Computed values

Q: What does r2SCAN+rVV10 give for the reaction CH3* + H* → CH4(g) (recombinative desorption) at two top atoms that surface each other across a trough (Ga-CH3 and As-H) on otherwise clean GaAs(110) surface (periodic surface cell, 1.35 nm²)?
A: The R(C-H) in the transition-state geometry, new bond is 1.54 Å, the transition-state interatomic distance of the Ga–C bond broken in the reaction is 2.17 Å, the transition-state interatomic distance of the As–H bond broken in the reaction is 1.79 Å and the νi(TS), lower bound is 1219 cm⁻¹.

Task: estimate the r2SCAN+rVV10 result for the reaction Si(nPr)(OMe)3 → C6H15O3Si* + H* (by C-H scission; Si(nPr)(OMe)3 = trimethoxy(propyl)silane) on clean C54-TiSi2(001) surface (simulation cell cross-section 1.57 nm²) (remark: the slab has a lower form).
Answer: C–H separation at the saddle point for the bond that breaks 1.72 Å and lower bound on the imaginary frequency along the reaction coordinate at the transition state 713 cm⁻¹

Task: estimate the r2SCAN+rVV10 result for the reaction EtOH → C2H5O* + H* (by C-H scission; EtOH = ethanol) on Mo(110) (clean surface) (simulation cell cross-section 1.12 nm²).
Answer: C–H separation at the saddle point for the bond that breaks 1.49 Å and lower bound on the imaginary frequency along the reaction coordinate at the transition state 1074 cm⁻¹

Task: estimate the r2SCAN+rVV10 result for the reaction Ru(dmbd)(CO)3 → C9H9O3Ru* + H* (by C-H scission; Ru(dmbd)(CO)3 = tricarbonyl(2,3-dimethylbutadiene)ruthenium) on Pt(111) (clean surface) (simulation cell cross-section 1.07 nm²) (remark: its electronic state is in doubt).
Answer: C–H separation at the saddle point for the bond that breaks 1.53 Å and lower bound on the imaginary frequency along the reaction coordinate at the transition state 751 cm⁻¹

Q: What does r2SCAN+rVV10 give for the reaction BuCN → C5H8N* + H* (by C-H scission; BuCN = pentanenitrile) on Cu(111) (clean surface) (simulation cell cross-section 0.88 nm²)?
A: The C–H separation at the saddle point for the bond that breaks is 1.85 Å, the lower bound on the imaginary frequency along the reaction coordinate at the transition state is 696 cm⁻¹ and the zero-point correction to the TS energy referenced to the separated reactants is -0.25 eV.

Task: estimate the r2SCAN+rVV10 result for the reaction CH3* + H* → CH4(g) (recombinative desorption) at the two atoms of one dimer (In-CH3 and P-H) on otherwise clean mixed-dimer InP(001)-(2×4) surface (periodic surface cell, 2.77 nm²).
Answer: R(C-H) in the transition-state geometry, new bond 1.57 Å, transition-state interatomic distance of the In–C bond broken in the reaction 2.39 Å, transition-state interatomic distance of the P–H bond broken in the reaction 1.67 Å and νi(TS), lower bound 1217 cm⁻¹

Task: estimate the r2SCAN+rVV10 result for the reaction ZrCp(NMe2)3 → C11H22N3Zr* + H* (by C-H scission; ZrCp(NMe2)3 = (cyclopentadienyl)tris(dimethylamido)zirconium) on W(110) (clean surface) (simulation cell cross-section 1.13 nm²) (remark: crowded by its periodic images).
Answer: C–H separation at the saddle point for the bond that breaks 1.46 Å, lower bound on the imaginary frequency along the reaction coordinate at the transition state 1120 cm⁻¹ and zero-point correction to the TS energy referenced to the separated reactants -0.10 eV

Task: estimate the r2SCAN+rVV10 result for the reaction C6H6 → C6H5* + H* (by C-H scission, on the surface's metal atoms) on pristine TiN(100) (simulation cell cross-section 1.16 nm²) (remark: its electronic state is in doubt).
Answer: C–H separation at the saddle point for the bond that breaks 1.70 Å, lower bound on the imaginary frequency along the reaction coordinate at the transition state 779 cm⁻¹ and zero-point correction to the TS energy referenced to the separated reactants -0.20 eV

Q: What does r2SCAN+rVV10 give for the reaction aniline → C6H6N* + H* (by C-H scission) on Ta(110) (clean surface) (simulation cell cross-section 1.23 nm²)?
A: The C–H separation at the saddle point for the bond that breaks is 1.48 Å, the lower bound on the imaginary frequency along the reaction coordinate at the transition state is 1163 cm⁻¹ and the zero-point correction to the TS energy referenced to the separated reactants is -0.24 eV.

Q: What does r2SCAN+rVV10 give for the reaction aniline → C6H6N* + H* (by C-H scission) on Co(0001) with 1 ML of H in fcc hollow sites (simulation cell cross-section 0.84 nm²)?
A: The C–H separation at the saddle point for the bond that breaks is 1.64 Å and the lower bound on the imaginary frequency along the reaction coordinate at the transition state is 597 cm⁻¹.

Task: estimate the r2SCAN+rVV10 result for the reaction RuCp2 → C10H9Ru* + H* (by C-H scission, on the surface's metal atoms; RuCp2 = bis(cyclopentadienyl)ruthenium) on Ru(0001) + (2×2)-O_hcp at θ = 1/4 (simulation cell cross-section 1.01 nm²).
Answer: C–H separation at the saddle point for the bond that breaks 1.64 Å, lower bound on the imaginary frequency along the reaction coordinate at the transition state 786 cm⁻¹ and zero-point correction to the TS energy referenced to the separated reactants -0.19 eV

Task: estimate the r2SCAN+rVV10 result for the reaction CH3* + H* → CH4(g) (recombinative desorption) at two bonded surface atoms (Sc-CH3 and N-H) on otherwise clean GaN(10-10) surface (periodic surface cell, 1.32 nm²).
Answer: R(C-H) in the transition-state geometry, new bond 1.46 Å, transition-state interatomic distance of the Sc–C bond broken in the reaction 2.34 Å, transition-state interatomic distance of the N–H bond broken in the reaction 1.34 Å and νi(TS), lower bound 1388 cm⁻¹

Q: What does r2SCAN+rVV10 give for the reaction CH3* + H* → CH4(g) (recombinative desorption) at two bonded surface atoms (Ga-CH3 and N-H) on otherwise clean Al0.25Ga0.75N(10-10) surface (periodic surface cell, 1.29 nm²) (remark: one random arrangement of the alloy)?
A: The R(C-H) in the transition-state geometry, new bond is 1.37 Å, the transition-state interatomic distance of the Ga–C bond broken in the reaction is 2.19 Å, the transition-state interatomic distance of the N–H bond broken in the reaction is 1.47 Å and the νi(TS), lower bound is 1502 cm⁻¹.

Task: estimate the r2SCAN+rVV10 result for the reaction In(CH3)3(g) + H* → In(CH3)2* + CH4(g) (exchange with a surface group; the molecule's C atom bonds to the surface group's H atom, and the rest of the molecule stays on the surface) at a surface P atom on H-covered 2×2 GaP(001) surface (one hydrogen atom per dimer, 1.18 nm² surface cell).
Answer: R(C-H) in the transition-state geometry, new bond 1.53 Å, transition-state interatomic distance of the In–C bond broken in the reaction 2.36 Å, transition-state interatomic distance of the P–H bond broken in the reaction 1.64 Å and νi(TS), lower bound 926 cm⁻¹

Task: estimate the r2SCAN+rVV10 result for the reaction CH3* + H* → CH4(g) (recombinative desorption) at two neighbouring top atoms (Ga-CH3 and Ga-H) on strained H/GaN(0001) (ε∥ = −3.0%, H-covered away from the active site) (θ(H) = 3/4, in-plane cell area 0.99 nm²).
Answer: R(C-H) in the transition-state geometry, new bond 1.32 Å, transition-state interatomic distance of the Ga–C bond broken in the reaction 2.20 Å, transition-state interatomic distance of the Ga–H bond broken in the reaction 1.99 Å and νi(TS), lower bound 978 cm⁻¹

Task: estimate the r2SCAN+rVV10 result for the reaction CH3* + H* → CH4(g) (recombinative desorption) at two bonded surface atoms (Si-CH3 and C-H) on otherwise H-terminated 4H-SiC(11-20) (periodic surface cell, 1.07 nm²).
Answer: R(C-H) in the transition-state geometry, new bond 1.32 Å, transition-state interatomic distance of the Si–C bond broken in the reaction 2.14 Å, transition-state interatomic distance of the C–H bond broken in the reaction 1.64 Å and νi(TS), lower bound 1246 cm⁻¹

Task: estimate the r2SCAN+rVV10 result for the reaction Ru(tmm)(CO)3 → C7H5O3Ru* + H* (by C-H scission; Ru(tmm)(CO)3 = tricarbonyl(trimethylenemethane)ruthenium) on bare Ir(111) (1.02 nm² cell).
Answer: C–H separation at the saddle point for the bond that breaks 1.41 Å, lower bound on the imaginary frequency along the reaction coordinate at the transition state 585 cm⁻¹ and zero-point correction to the TS energy referenced to the separated reactants -0.19 eV

Q: What does r2SCAN+rVV10 give for the reaction SiH2CH3* + H* → SiH2* + CH4(g) (elimination from an adsorbed fragment; the group's CH3 leaves with the other site's H) at two bonded surface atoms (Si-SiH2CH3 and Si-H) on otherwise H-covered Si(110) (1.25 nm² cell)?
A: The saddle-point distance R(C···H) of the bond formed in the reaction is 1.22 Å, the saddle-point distance R(Si···C) of the bond broken in the reaction is 2.19 Å, the saddle-point distance R(Si···H) of the bond broken in the reaction is 2.14 Å and the lower bound on the magnitude of the unstable-mode frequency at the transition state is 369 cm⁻¹.

Task: estimate the r2SCAN+rVV10 result for the reaction CH3* + H* → CH4(g) (recombinative desorption) at neighbouring atoms of two dimers in one row (Ge-CH3 and Ge-H) on otherwise clean Si(001)-2×1 (2.36 nm² cell) (remark: the reference surface relaxed to a lower form).
Answer: R(C-H) in the transition-state geometry, new bond 1.49 Å, transition-state interatomic distance of the Ge–C bond broken in the reaction 2.20 Å, transition-state interatomic distance of the Ge–H bond broken in the reaction 1.84 Å and νi(TS), lower bound 1298 cm⁻¹

Q: What does r2SCAN+rVV10 give for the reaction CH3* + H* → CH4(g) (recombinative desorption) at two neighbouring top atoms (Ga-CH3 and Ga-H) on Al-substituted GaN(0001) (one Al at the closest equivalent top-layer position with no bond to the reaction site, surface otherwise H-covered) (θ(H) = 3/4, in-plane cell area 1.05 nm²)?
A: The R(C-H) in the transition-state geometry, new bond is 1.35 Å, the transition-state interatomic distance of the Ga–C bond broken in the reaction is 2.19 Å, the transition-state interatomic distance of the Ga–H bond broken in the reaction is 1.96 Å and the νi(TS), lower bound is 1058 cm⁻¹.